The reaction H* + H* → H2(g) (recombinative desorption) at two bonded surface atoms (Ga-H and Sb-H) on otherwise clean (110)-oriented GaAs surface (slab model with a 1.35 nm² lateral cell) was studied in transition-state theory on r2SCAN+rVV10 (remark: this method missed its lab check on barriers), where its log10 of k in 1/s for the activated step at a temperature of 400 °C equals 5.5, its log10 of k in 1/s for the activated step at a temperature of 550 °C equals 6.9 and its log10 of k in 1/s for the activated step at a temperature of 700 °C equals 7.8. Within transition-state theory on RPBE//r2SCAN+rVV10, the etch step (*O)3Si(OH) + HF(g) + HF(g) → (*O)3SiF + HF(g) + H2O(g) (HF replacing OH, with a second HF as the proton's relay) on hydroxylated α-cristobalite SiO2(101) with 4.9 single silanols per nm² (periodic surface cell, 1.63 nm² in area) (remark: r2SCAN+rVV10 missed its lab check on barriers) is found to have a log10 of the surface reaction rate constant in s⁻¹ at 25 °C, from the adsorbed state of -7.7, a log10 of the surface reaction rate constant in s⁻¹ at 250 °C, from the adsorbed state of 0.6 and a log10 of the surface reaction rate constant in s⁻¹ at 600 °C, from the adsorbed state of 5.0. The reaction O-H* + InCp → O-In* + CpH (first ligand exchange) on hydroxylated monoclinic HfO2(-111) surface bearing 2.3 terminal OH and 2.3 bridging OH per nm² (simulation box cross-sectional area: 1.31 nm2) was studied in transition-state theory on rev-vdW-DF2//r2SCAN+rVV10 (remark: r2SCAN+rVV10 missed its lab check on barriers; other bonds change too), where its base-10 logarithm of the forward reaction rate constant (s⁻¹) from the adsorbed complex at 300 °C equals 8.5 and its base-10 logarithm of the forward reaction rate constant (s⁻¹) from the adsorbed complex at 400 °C equals 9.2. The etch step (*N)2(*NH)TiF + HF(g) + H2O(g) → (*N)2TiF2···*NH2 + H2O(g) (HF adding across the Ti-N back bond (to *NH), with H2O as the proton's relay; Ti in place of the reacting Si atom) on β-Si3N4(0001) slab capped with 6.0 NH2/nm² and 6.0 NH/nm² (simulation box with 1.50 nm² in-plane area) was studied in transition-state theory on RPBE//r2SCAN+rVV10 (remark: r2SCAN+rVV10 missed its lab check on barriers; a lower path may exist), where its log10 k (k in s⁻¹, reaction from the adsorbed state, 25 °C) equals -7.1, its log10 k (k in s⁻¹, reaction from the adsorbed state, 250 °C) equals 1.5 and its log10 k (k in s⁻¹, reaction from the adsorbed state, 600 °C) equals 6.2. The etch step (*Ge)2(*GeH)Ge(NH2) + HCl(g) → (*Ge)2GeCl(NH2) + *GeH2 (HCl breaking the Ge-Ge dimer bond) on (2×1)-reconstructed Ge(100) surface with each dimer atom capped by a single H (simulation box with 1.28 nm² in-plane area) was studied in transition-state theory on r2SCAN+rVV10 (remark: this method missed its lab check on barriers; a higher saddle may lie on the way; a proton is already shared or passed in the adsorbed state), where its log10 k (k in s⁻¹, reaction from the adsorbed state, 25 °C) equals -13.8, its log10 k (k in s⁻¹, reaction from the adsorbed state, 250 °C) equals -2.1 and its log10 k (k in s⁻¹, reaction from the adsorbed state, 600 °C) equals 4.2. The reaction Cl* + H* → HCl(g) (recombinative desorption) at neighbouring atoms of two dimers in one row (Ge-Cl and Ge-H) on otherwise clean Ge(001)-2×1, with one P atom as the first atom's partner in its dimer (2.56 nm² cell) was studied in transition-state theory on RPBE//r2SCAN+rVV10 (remark: r2SCAN+rVV10 missed its lab check on barriers), where its log10 of k in 1/s for the activated step at a temperature of 300 °C equals -0.4, its log10 of k in 1/s for the activated step at a temperature of 400 °C equals 1.7 and its log10 of k in 1/s for the activated step at a temperature of 500 °C equals 3.2. Within transition-state theory on RPBE//r2SCAN+rVV10, the reaction CH3* + H* → CH4(g) (recombinative desorption) at an adatom and the nearest rest atom (Ge-CH3 and Sn-H) on otherwise clean Ge(111)-(2×2) with adatoms (slab model with a 1.66 nm² lateral cell) (remark: r2SCAN+rVV10 missed its lab check on barriers) is found to have a log10 of k in 1/s for the activated step at a temperature of 300 °C of -4.5, a log10 of k in 1/s for the activated step at a temperature of 400 °C of -1.9 and a log10 of k in 1/s for the activated step at a temperature of 500 °C of 0.1. Within transition-state theory on RPBE//r2SCAN+rVV10, the reaction NH3 → NH2* + H* (dissociative adsorption) on clean Cu(100) (slab model with a 1.01 nm² lateral cell) (remark: r2SCAN+rVV10 missed its lab check on barriers) is found to have a log10 of the surface reaction rate constant in s⁻¹, starting from the adsorbed state, at 300 °C of -0.2 and a log10 of the surface reaction rate constant in s⁻¹, starting from the adsorbed state, at 400 °C of 1.6. Within transition-state theory on HSE06-D3(BJ)//r2SCAN+rVV10, the reaction SnH2* → SnH* + H* (decomposition of an adsorbed fragment; the group's H moves to a surface Si atom that is two bonds from its site) bridging the two atoms of one dimer (Si and Si) on otherwise clean pseudomorphic Si0.5Ge0.5(001)-2×1 on Si (−2.0% in-plane strain) (slab model with a 2.36 nm² lateral cell) (remark: r2SCAN+rVV10 missed its lab check on barriers; may be too high, as neighbouring dimers tilt alike at a saddle; may include a dimer's change of tilt; one random arrangement of the alloy) is found to have a log10 of k in 1/s for the activated step at a temperature of 400 °C of 9.0, a log10 of k in 1/s for the activated step at a temperature of 600 °C of 9.9, a log10 of k in 1/s for the activated step at a temperature of 800 °C of 10.4 and a log10 of k in 1/s for the activated step at a temperature of 1000 °C of 10.8. Within transition-state theory on rev-vdW-DF2//r2SCAN+rVV10, the reaction TaCl5 → TaCl4* + Cl* (dissociative adsorption) on clean Al(111) (slab model with a 1.10 nm² lateral cell) (remark: r2SCAN+rVV10 missed its lab check on barriers) is found to have a log10 of the surface reaction rate constant in s⁻¹, starting from the adsorbed state, at 100 °C of 11.2, a log10 of the surface reaction rate constant in s⁻¹, starting from the adsorbed state, at 200 °C of 11.6, a log10 of the surface reaction rate constant in s⁻¹, starting from the adsorbed state, at 300 °C of 11.8 and a log10 of the surface reaction rate constant in s⁻¹, starting from the adsorbed state, at 400 °C of 11.9. The reaction O-H* + Ga2Cl6 → O-Ga2Cl5* + HCl (first ligand exchange) on hydroxylated α-Al2O3(0001), with 15.3 bridging OH per nm² (1.37 nm² cell) was studied in transition-state theory on rev-vdW-DF2//r2SCAN+rVV10 (remark: r2SCAN+rVV10 missed its lab check on barriers; a barrierless path may exist; a higher saddle may lie on the way; the products lie above the transition state), where its log10 of the surface reaction rate constant in s⁻¹, starting from the adsorbed state, at 100 °C equals 0.1, its log10 of the surface reaction rate constant in s⁻¹, starting from the adsorbed state, at 200 °C equals 2.9, its log10 of the surface reaction rate constant in s⁻¹, starting from the adsorbed state, at 300 °C equals 4.7 and its log10 of the surface reaction rate constant in s⁻¹, starting from the adsorbed state, at 400 °C equals 6.0. Within transition-state theory on r2SCAN+rVV10, the reaction F* + H* → HF (ligand's removal by adsorbed hydrogen; following HF → F* + H*) on bare W(110) (1.13 nm² cell) (remark: not checked against measurements; the products lie above the transition state) is found to have a log10 of k in 1/s for the activated step at a temperature of 100 °C of -11.2, a log10 of k in 1/s for the activated step at a temperature of 200 °C of -6.0, a log10 of k in 1/s for the activated step at a temperature of 300 °C of -2.6 and a log10 of k in 1/s for the activated step at a temperature of 400 °C of -0.2. The reaction SiCl2* → SiCl* + Cl* (decomposition of an adsorbed fragment; the group's Cl moves to a surface Si atom that is bonded to its site) bridging neighbouring atoms of two dimers in one row (Si and Si) on otherwise uncovered silicon (001) surface with 2×1 periodicity (slab model with a 2.36 nm² lateral cell) was studied in transition-state theory on r2SCAN+rVV10 (remark: this method missed its lab check on barriers; a state with two lone dangling bonds may have a lower, spin-polarized form), where its log10 of k in 1/s for the activated step at a temperature of 400 °C equals 8.2, its log10 of k in 1/s for the activated step at a temperature of 600 °C equals 9.2, its log10 of k in 1/s for the activated step at a temperature of 800 °C equals 9.8 and its log10 of k in 1/s for the activated step at a temperature of 1000 °C equals 10.3. Within transition-state theory on RPBE//r2SCAN+rVV10, the reaction H* + H* → H2(g) (recombinative desorption) at two neighbouring top atoms (Al-H and Al-H) on H-covered AlN(0001) (H on three top atoms in four, 1.00 nm² cell) (remark: r2SCAN+rVV10 missed its lab check on barriers; a higher saddle may lie on the way; the products lie above the transition state) is found to have a decimal log of the per-second rate constant for surmounting the reaction barrier at 1100 °C of 5.7, a decimal log of the per-second rate constant for surmounting the reaction barrier at 1350 °C of 6.9 and a decimal log of the per-second rate constant for surmounting the reaction barrier at 1600 °C of 7.8. The reaction In (adatom) + Si (top layer) → In (top layer) + Si (adatom) (an adatom's exchange into the top layer) on clean Si(001)-(2×1) under +3.0% biaxial strain (slab model with a 2.51 nm² lateral cell) was studied in transition-state theory on HSE06-D3(BJ)//r2SCAN+rVV10 (remark: not checked against measurements; a bare dimer is flat rather than buckled in some state; a structure isn't fully relaxed; its electronic state is in doubt; on this stretched face a flat dimer may be lower), where its log10 of k in 1/s for the activated step at a temperature of 400 °C equals 0.5, its log10 of k in 1/s for the activated step at a temperature of 600 °C equals 3.3, its log10 of k in 1/s for the activated step at a temperature of 800 °C equals 5.1 and its log10 of k in 1/s for the activated step at a temperature of 1000 °C equals 6.3. The reaction Zn(C2H5)2(g) → ZnC2H5* + C2H5* (dissociative adsorption) at the two atoms of one dimer (bare As and bare As) on clean InAs(001)-(2×4)β2 (topmost dimer, cell area 2.96 nm²) was studied in transition-state theory on r2SCAN+rVV10 (remark: this method missed its lab check on barriers; a lower path may exist), where its log10 of the surface reaction rate constant in s⁻¹, starting from the adsorbed state, at 400 °C equals 2.0, its log10 of the surface reaction rate constant in s⁻¹, starting from the adsorbed state, at 550 °C equals 4.0 and its log10 of the surface reaction rate constant in s⁻¹, starting from the adsorbed state, at 700 °C equals 5.4.